{"compound": "clean TiN(100)", "system": "one impact of a neutral 25 eV Cl atom, incident along the normal, aimed at a point 0.1 Å from the highest Ti atom, on a line that passes 0.10 Å from Ti 0.2 Å below the top and 0.10 Å from N 2.2 Å below the top, slab at 0 K, depths below the host's highest atom, negative above it", "method": "r2SCAN molecular dynamics", "remark": "one trajectory, not a mean", "depth of the projectile at t = 44.7 fs [Å]": -2.03}